Relaxed structures from a DFT study of interstitial Li at the As core of the 90° Shockley partial in GaAs (F-43m)

They can include metastable forms and reference structures, such as a clean host or a free molecule. Learned potentials proposed many of the starting structures, and made any amorphous part.

The defect in the dipole's cell (As288Ga288Li, charge -1), relaxed in r2SCAN:
577
Lattice="19.6274 -19.6999 0.0151 21.968 19.6999 -0.0305 0 0 16.0337" pbc="T T T"
As 20.432 -16.832 0.023
Ga 22.722 -16.004 0.018
As 15.672 -13.548 0.022
As 22.619 -13.549 0.012
Ga 17.995 -12.722 0.02
As 10.98 -10.256 0.025
As 17.963 -10.258 0.013
Ga 20.283 -9.441 0.007
As 20.315 -6.981 0.005
Ga 29.456 -6.256 0.009
Ga 22.631 -6.159 -0.002
Ga 8.595 -6.119 0.021
Ga 15.7 -6.14 0.002
As 29.507 -3.837 -0.004
As 8.505 -3.662 0.022
As 22.749 -3.7 -0.006
As 36.202 -3.747 0.019
Ga 3.814 -2.87 0.021
Ga 18.185 -2.868 -0.002
As 18.526 -0.423 -0.004
As 38.237 -0.44 -0.011
Ga 1.124 0.41 0.034
As 35.417 2.802 0.025
As 21.142 2.87 -0.009
Ga 30.59 3.588 0.039
Ga 23.476 3.701 -0.012
Ga 37.751 3.687 0.015
Ga 16.641 3.757 -0.004
As 30.605 6.084 0.014
As 16.709 6.192 0
As 23.583 6.157 -0.007
Ga 19.003 6.997 -0.007
Ga 25.915 6.967 -0.004
Ga 32.936 6.952 -0.001
As 19.02 9.444 -0.002
As 25.948 9.43 -0.003
Ga 14.422 10.23 0.017
Ga 21.319 10.266 -0.008
Ga 28.274 10.253 0.009
As 21.279 12.719 -0.007
As 28.247 12.719 -0.003
Ga 16.667 13.508 0.002
Ga 23.582 13.54 -0.009
As 23.478 15.995 -0.014
Ga 18.841 16.798 -0.005
Ga 31.766 -2.952 0.114
As 31.343 -0.581 0.081
As 3.463 -0.419 0.086
Ga 35.912 0.303 0.077
Ga 7.914 0.396 0.061
As 14.388 12.671 0.052
Ga 13.886 0.621 0.269
Li 33.229 1.055 0.856
Ga 11.644 0.611 1.304
Ga 12.176 -6.052 1.946
As 12.239 -3.57 1.854
Ga 24.304 0.417 1.93
As 10.971 2.932 1.896
Ga 8.706 7.013 1.944
As 16.984 -16.828 2.038
Ga 19.285 -15.992 2.028
As 19.17 -13.538 2.021
As 26.048 -13.508 1.989
Ga 14.483 -12.74 2.03
Ga 21.475 -12.721 2.014
As 14.468 -10.259 2.015
As 21.433 -10.266 2.009
As 28.309 -10.257 1.983
Ga 30.62 -9.498 1.996
Ga 9.815 -9.394 2.033
Ga 16.802 -9.432 2.019
Ga 23.734 -9.441 2.006
As 30.607 -7.074 1.995
As 16.836 -6.964 2.021
As 23.753 -6.991 2.003
As 9.827 -6.901 2.02
Ga 19.172 -6.153 2.011
Ga 26.056 -6.186 1.994
As 5.028 -3.674 2.033
As 19.297 -3.693 2.015
As 26.137 -3.734 1.989
Ga 28.439 -2.951 1.982
Ga 21.634 -2.861 1.997
Ga 35.106 -2.885 2.036
Ga 14.681 -2.809 1.979
As 28.67 -0.487 1.977
As 34.707 -0.497 2.046
As 21.95 -0.412 1.985
Ga 17.494 0.413 2.026
Ga 39.31 0.417 2.007
As 4.241 2.868 2.007
As 17.715 2.871 1.999
As 24.636 2.864 1.983
Ga 20.019 3.7 1.998
Ga 27.016 3.653 1.984
Ga 6.495 3.752 1.964
Ga 13.213 3.823 1.966
As 27.09 6.126 1.994
As 34.107 6.097 2.009
As 13.271 6.241 1.996
As 20.127 6.156 1.997
Ga 29.44 6.925 2.027
Ga 15.572 6.997 2.003
Ga 22.436 6.986 1.997
As 15.576 9.433 2.013
As 22.471 9.444 1.998
As 29.464 9.418 2.011
Ga 17.866 10.254 2.001
Ga 24.786 10.268 1.999
As 17.826 12.7 2.002
As 24.761 12.729 1.998
Ga 20.114 13.526 1.999
Ga 27.079 13.565 2.004
As 20.009 15.976 1.995
Ga 22.289 16.811 1.99
As 21.992 19.27 1.998
Ga 32.87 -6.201 2.072
As 32.842 -3.757 2.136
Ga 7.347 -2.794 2.069
As 15.206 -0.4 2.058
Ga 4.659 0.421 2.074
As 31.707 2.764 2.115
Ga 34.207 3.617 2.065
As 7.041 -0.34 2.207
Ga 30.988 0.315 2.326
As 11.755 -0.362 3.632
Ga 11.19 -2.75 3.915
Ga 27.584 0.388 3.934
Ga 35.92 0.392 3.905
Ga 9.86 3.802 3.926
As 9.849 6.233 3.94
As 20.442 -16.828 4.033
Ga 22.733 -15.999 4.029
As 15.691 -13.534 4.029
As 22.62 -13.547 4.019
Ga 18.009 -12.713 4.025
Ga 24.911 -12.724 4.008
As 10.978 -10.264 4.033
As 17.973 -10.255 4.018
As 24.865 -10.278 4.006
Ga 27.16 -9.478 3.992
Ga 13.302 -9.39 4.012
Ga 20.29 -9.44 4.014
As 20.32 -6.984 4.011
As 27.155 -7.047 3.996
As 13.32 -6.901 3.987
Ga 29.464 -6.329 3.995
Ga 22.632 -6.157 4.006
Ga 15.676 -6.11 4.023
Ga 8.672 -6.004 4.03
As 29.458 -3.918 3.974
As 22.745 -3.703 4.001
As 36.242 -3.75 4.02
As 15.771 -3.643 4.03
As 8.7 -3.497 4.035
Ga 3.788 -2.881 4.027
Ga 25.059 -2.885 3.993
Ga 18.152 -2.849 4.016
As 3.46 -0.425 4.028
As 25.293 -0.43 3.987
As 38.243 -0.426 4.019
Ga 1.145 0.417 4.016
Ga 14.052 0.397 4.045
Ga 20.852 0.422 4.019
As 28.14 2.809 4.019
As 35.463 2.84 4.037
As 14.285 2.871 3.954
As 21.151 2.872 3.998
As 7.576 2.996 3.993
Ga 16.579 3.688 3.997
Ga 23.486 3.701 3.988
Ga 37.77 3.71 4.009
As 16.68 6.144 4.003
As 23.595 6.163 3.995
Ga 32.938 6.942 4.024
Ga 12.139 7.022 3.998
Ga 18.979 6.967 4
Ga 25.927 6.983 3.993
As 12.131 9.448 4.001
As 19.008 9.42 4
As 25.969 9.454 3.997
Ga 14.431 10.232 4.015
Ga 21.307 10.251 4.002
Ga 28.301 10.294 4.005
As 14.407 12.667 4.032
As 21.271 12.705 4.002
As 28.307 12.78 4
Ga 16.685 13.507 4.012
Ga 23.572 13.53 4
As 23.461 15.983 3.998
Ga 18.869 16.814 4.005
As 18.507 -0.405 4.073
Ga 30.57 3.573 4.139
As 30.599 6.071 4.059
Ga 31.672 -3.027 4.173
Ga 8.076 0.608 4.294
As 31.171 -0.632 4.7
Ga 10.313 0.6 5.329
As 28.869 -0.624 5.744
As 34.862 -0.455 5.926
As 10.944 2.924 5.907
As 16.981 -16.823 6.048
Ga 19.285 -15.993 6.041
As 19.17 -13.537 6.032
As 26.047 -13.505 6.026
Ga 14.512 -12.701 6.029
Ga 21.476 -12.721 6.026
As 21.433 -10.266 6.02
As 28.31 -10.259 5.996
As 14.484 -10.233 6.013
Ga 30.612 -9.477 6.02
Ga 9.815 -9.394 6.034
Ga 16.815 -9.423 6.02
Ga 23.735 -9.442 6.009
As 16.849 -6.964 6.013
As 23.754 -6.993 6.009
As 30.607 -7.048 6.022
As 9.826 -6.903 6.033
Ga 19.181 -6.152 6.014
Ga 26.061 -6.201 6.002
Ga 12.172 -6.053 6.011
As 26.131 -3.756 5.999
As 5.003 -3.704 6.022
As 19.305 -3.698 6.008
As 12.226 -3.566 6.007
Ga 28.435 -3.026 5.963
Ga 21.639 -2.866 6.007
Ga 35.096 -2.921 6.008
Ga 7.308 -2.814 6.019
As 21.953 -0.418 6.019
Ga 24.262 0.438 6.002
Ga 39.348 0.427 6.007
As 4.237 2.874 6.023
As 17.693 2.868 6.007
As 24.614 2.881 6.002
Ga 13.234 3.716 5.968
Ga 20.011 3.69 6
Ga 26.974 3.698 5.991
Ga 34.263 3.686 6.045
Ga 6.5 3.754 6.023
As 20.121 6.15 6.004
As 13.259 6.165 5.985
As 27.075 6.159 6.006
As 34.16 6.15 6.021
Ga 8.711 7.003 5.961
Ga 15.553 6.973 6.005
Ga 22.434 6.975 5.999
Ga 29.422 6.962 6.033
As 15.569 9.417 6.015
As 22.467 9.433 6.004
As 29.457 9.442 6.016
Ga 17.866 10.231 6.006
Ga 24.783 10.253 6.003
As 17.836 12.676 6.003
As 24.752 12.712 6.002
Ga 20.119 13.525 6.009
Ga 27.067 13.542 5.999
As 20.021 15.978 6.009
Ga 22.301 16.819 6.01
As 22.046 19.284 6.016
Ga 32.902 -6.27 6.063
As 32.875 -3.838 6.114
Ga 14.635 -2.78 6.057
As 6.759 -0.404 6.099
Ga 4.481 0.411 6.067
Ga 17.315 0.423 6.071
As 31.932 2.809 6.132
As 14.924 -0.33 6.197
Ga 32.606 0.422 6.379
As 10.203 -0.389 7.637
Ga 10.814 -2.775 7.916
As 25.48 -0.421 7.924
Ga 27.872 0.412 7.856
Ga 35.937 0.373 7.927
Ga 9.874 3.771 7.926
As 20.444 -16.827 8.048
Ga 22.731 -15.996 8.039
As 15.683 -13.532 8.038
As 22.629 -13.539 8.03
Ga 18.004 -12.71 8.036
Ga 24.91 -12.679 8.018
As 10.979 -10.253 8.042
As 17.969 -10.25 8.029
As 24.88 -10.236 8.015
Ga 13.312 -9.416 8.02
Ga 20.289 -9.434 8.024
Ga 27.184 -9.437 8
As 20.32 -6.975 8.022
As 27.202 -6.99 8.008
As 13.351 -6.943 7.994
Ga 22.638 -6.153 8.015
Ga 29.508 -6.203 8.02
Ga 8.594 -6.117 8.038
Ga 15.698 -6.139 8.02
As 36.23 -3.787 8.003
As 8.504 -3.661 8.039
As 15.824 -3.683 8.013
As 22.758 -3.693 8.011
As 29.565 -3.748 8.007
Ga 3.819 -2.872 8.044
Ga 18.182 -2.867 8.017
Ga 25.079 -2.865 7.996
As 18.519 -0.421 8.018
As 38.246 -0.436 8.002
Ga 20.836 0.425 8.004
As 35.456 2.819 8.039
As 7.631 2.877 8.003
As 21.137 2.874 8.01
As 28.183 2.852 7.965
As 14.36 3.001 8.005
Ga 23.47 3.707 8.005
Ga 37.764 3.708 8.026
Ga 16.64 3.759 8.011
As 30.602 6.103 8.031
As 9.842 6.204 7.959
As 16.708 6.195 8.012
As 23.58 6.162 8.011
Ga 12.139 6.982 7.987
Ga 19.002 6.997 8.01
Ga 25.911 6.974 8.014
Ga 32.94 6.956 8.02
As 12.133 9.411 7.994
As 19.02 9.443 8.015
As 25.946 9.434 8.014
Ga 14.43 10.21 8.026
Ga 21.32 10.262 8.011
Ga 28.272 10.257 8.022
As 21.282 12.715 8.014
As 28.247 12.721 8.012
Ga 16.687 13.473 8.004
Ga 23.585 13.537 8.011
As 23.484 15.991 8.012
Ga 18.855 16.798 8.009
As 3.482 -0.419 8.119
Ga 1.153 0.416 8.079
Ga 7.914 0.396 8.08
Ga 30.592 3.616 8.07
As 14.404 12.646 8.057
Ga 31.88 -3.018 8.178
Ga 13.885 0.62 8.286
As 32.449 -0.63 8.667
Ga 11.644 0.61 9.321
As 34.707 -0.611 9.8
As 12.238 -3.568 9.872
As 28.756 -0.475 9.912
Ga 24.322 0.423 9.946
As 10.971 2.931 9.912
As 16.989 -16.821 10.05
Ga 19.292 -15.988 10.048
As 19.172 -13.534 10.038
As 26.047 -13.508 10.007
Ga 14.471 -12.747 10.041
Ga 21.478 -12.716 10.031
As 14.464 -10.263 10.031
As 21.439 -10.261 10.025
As 28.305 -10.261 10.001
Ga 30.614 -9.51 10.009
Ga 9.816 -9.39 10.049
Ga 16.799 -9.434 10.035
Ga 23.741 -9.434 10.022
As 30.602 -7.085 10.012
As 16.836 -6.965 10.037
As 23.766 -6.982 10.017
As 9.827 -6.898 10.037
Ga 19.173 -6.152 10.027
Ga 26.071 -6.174 10.008
Ga 12.176 -6.05 9.964
As 19.3 -3.692 10.03
As 26.161 -3.718 10
Ga 35.107 -3.029 10.023
Ga 21.637 -2.858 10.012
Ga 28.469 -2.935 10.006
Ga 14.68 -2.808 9.997
As 21.963 -0.409 9.997
Ga 17.491 0.417 10.047
Ga 39.285 0.424 10.021
As 4.243 2.868 10.029
As 17.713 2.875 10.017
As 24.635 2.871 9.996
Ga 34.155 3.564 10.028
Ga 20.017 3.704 10.018
Ga 27.012 3.661 10.003
Ga 6.496 3.752 9.983
Ga 13.213 3.82 9.983
As 27.088 6.133 10.009
As 34.101 6.069 10.017
As 13.271 6.238 10.012
As 20.125 6.16 10.017
Ga 29.435 6.944 10.042
Ga 8.705 7.009 9.96
Ga 15.574 6.991 10.019
Ga 22.435 6.986 10.017
As 15.578 9.426 10.031
As 22.471 9.443 10.019
As 29.462 9.431 10.025
Ga 17.867 10.247 10.021
Ga 24.786 10.267 10.019
As 17.826 12.694 10.024
As 24.762 12.727 10.019
Ga 20.114 13.523 10.018
Ga 27.081 13.563 10.023
As 20.006 15.975 10.015
Ga 22.287 16.812 10.011
As 21.973 19.27 10.022
Ga 32.891 -6.312 10.104
As 5.031 -3.676 10.055
Ga 7.35 -2.795 10.089
As 15.205 -0.398 10.077
Ga 4.67 0.421 10.102
As 31.702 2.772 10.116
As 32.86 -3.888 10.197
As 7.048 -0.34 10.23
Ga 31.014 0.391 10.339
As 11.754 -0.361 11.65
Ga 11.191 -2.75 11.933
Ga 27.657 0.378 11.91
Ga 9.861 3.799 11.943
Ga 22.732 -15.999 12.049
As 15.676 -13.547 12.041
As 22.618 -13.548 12.036
Ga 17.998 -12.722 12.038
Ga 24.909 -12.725 12.026
As 10.98 -10.263 12.046
As 17.968 -10.262 12.034
As 24.862 -10.279 12.023
Ga 27.157 -9.48 12.01
Ga 13.303 -9.389 12.027
Ga 20.287 -9.443 12.029
As 20.321 -6.985 12.025
As 27.151 -7.047 12.013
As 13.321 -6.9 12.003
Ga 29.461 -6.332 12.013
Ga 22.634 -6.156 12.018
Ga 15.677 -6.109 12.039
Ga 8.673 -6.005 12.049
As 29.456 -3.92 11.997
As 22.753 -3.701 12.012
As 15.773 -3.643 12.047
Ga 3.787 -2.882 12.045
Ga 25.069 -2.878 12.003
Ga 18.155 -2.848 12.031
As 3.452 -0.426 12.046
As 25.343 -0.425 11.984
As 38.09 -0.434 11.961
Ga 1.133 0.415 12.034
Ga 20.861 0.421 12.033
Ga 35.706 0.401 11.97
As 28.149 2.814 12.025
As 35.417 2.85 12.023
As 14.285 2.872 11.972
As 21.153 2.872 12.015
As 7.577 2.994 12.011
Ga 16.579 3.69 12.016
Ga 23.488 3.698 12.008
Ga 37.752 3.693 12.009
As 16.679 6.145 12.024
As 9.848 6.229 11.956
As 23.596 6.161 12.013
Ga 32.94 6.942 12.026
Ga 12.138 7.016 12.014
Ga 18.978 6.97 12.021
Ga 25.929 6.98 12.014
As 12.128 9.44 12.016
As 19.005 9.423 12.025
As 25.97 9.451 12.017
Ga 14.435 10.201 12.044
Ga 21.305 10.251 12.022
Ga 28.301 10.295 12.025
As 21.268 12.705 12.023
As 28.308 12.78 12.02
Ga 16.678 13.493 12.036
Ga 23.571 13.529 12.019
As 23.458 15.983 12.016
Ga 18.844 16.811 12.012
As 20.44 -16.829 12.052
As 36.222 -3.758 12.059
As 8.702 -3.498 12.054
As 18.514 -0.404 12.088
Ga 14.051 0.397 12.063
Ga 30.564 3.617 12.11
As 30.593 6.101 12.071
As 14.413 12.627 12.08
Ga 31.679 -3.049 12.183
Ga 8.081 0.608 12.314
As 31.154 -0.645 12.579
Ga 10.315 0.601 13.349
As 28.861 -0.632 13.771
As 10.945 2.924 13.925
As 19.158 -13.546 14.047
As 26.044 -13.509 14.043
Ga 14.509 -12.705 14.044
Ga 21.466 -12.728 14.042
As 21.426 -10.272 14.036
As 28.305 -10.266 14.013
As 14.484 -10.237 14.029
Ga 30.607 -9.484 14.034
Ga 9.816 -9.397 14.05
Ga 16.814 -9.426 14.036
Ga 23.728 -9.448 14.025
As 30.589 -7.061 14.042
As 16.85 -6.966 14.028
As 23.745 -6.998 14.024
As 9.827 -6.905 14.05
Ga 19.182 -6.154 14.028
Ga 26.05 -6.203 14.018
Ga 12.173 -6.053 14.027
As 26.119 -3.756 14.014
As 5.003 -3.705 14.039
As 19.308 -3.698 14.022
As 12.227 -3.566 14.025
Ga 28.429 -3.04 13.998
Ga 21.644 -2.867 14.019
Ga 35.053 -2.932 14.049
Ga 7.308 -2.815 14.036
As 34.8 -0.467 14.037
As 21.972 -0.42 14.025
Ga 24.29 0.427 14.009
Ga 39.248 0.413 13.982
As 4.237 2.872 14.039
As 17.694 2.868 14.025
As 24.621 2.873 14.018
Ga 13.234 3.717 13.986
Ga 20.013 3.689 14.017
Ga 26.984 3.682 14.01
Ga 6.5 3.752 14.039
As 20.122 6.149 14.022
As 27.079 6.147 14.024
As 13.258 6.166 14.004
As 34.157 6.153 14.031
Ga 8.709 6.998 13.976
Ga 15.553 6.97 14.03
Ga 22.435 6.973 14.018
As 15.569 9.412 14.049
As 22.468 9.432 14.022
As 29.457 9.443 14.037
Ga 17.86 10.24 14.03
Ga 24.784 10.251 14.021
As 17.824 12.689 14.038
As 24.752 12.71 14.02
Ga 20.109 13.531 14.024
Ga 27.067 13.541 14.017
As 20.003 15.987 14.021
Ga 22.286 16.822 14.019
As 21.98 19.282 14.003
As 16.952 -16.831 14.053
Ga 19.267 -16.003 14.053
Ga 32.881 -6.272 14.087
As 32.836 -3.844 14.146
Ga 14.637 -2.78 14.074
As 6.758 -0.405 14.115
Ga 4.48 0.409 14.08
Ga 17.319 0.422 14.086
As 31.912 2.821 14.097
Ga 34.231 3.69 14.053
Ga 29.423 6.964 14.056
As 14.926 -0.329 14.214
Ga 32.516 0.404 14.258
As 10.203 -0.389 15.656
Ga 10.814 -2.777 15.933
Ga 27.882 0.379 15.886
Ga 9.875 3.772 15.943
Ga 24.9 -12.692 16.034
As 24.862 -10.254 16.032
Ga 27.164 -9.463 16.017
Ga 13.313 -9.418 16.036
As 27.16 -7.028 16.024
As 13.352 -6.945 16.011
As 15.827 -3.684 16.028
Ga 25.067 -2.868 16.016
As 25.468 -0.429 15.956
Ga 20.846 0.42 16.012
As 28.186 2.829 15.988
As 7.633 2.877 16.019
As 14.361 3.002 16.022
As 9.842 6.205 15.976
Ga 12.139 6.986 16.004
As 12.131 9.416 16.012
